Simulation summary

1. V$_{4}$Mn (I4/m): r2SCAN meta-GGA atomic volume 12.6 Å³ per atom
2. TlInSiF$_{6}$ (Fm$\bar{3}$m): r2SCAN+rVV10 atomic volume 16.1 Å³ per atom
3. Mn3FeGe3 (C2/m): r2SCAN meta-GGA atomic volume 14.9 Å³ per atom
4. Cu$_{2}$ZrRuO$_{6}$ (P1): r2SCAN meta-GGA atomic volume 11.0 Å³ per atom
5. Mg$_{2}$Ga$_{2}$PN$_{5}$ (Cm): r2SCAN+rVV10 atomic volume 11.0 Å³ per atom
6. ordered NiSb$_{0.5}$P$_{0.5}$ (Pmmn): r2SCAN+rVV10 atomic volume 14.5 Å³ per atom
7. Al$_{6}$WO$_{12}$ (P$\bar{1}$): HSE06 hybrid DFT atomic volume 9.1 Å³ per atom
8. Zn$_{2}$GaO$_{3}$(NO$_{3}$) (Pbca): r2SCAN+rVV10 atomic volume 11.7 Å³ per atom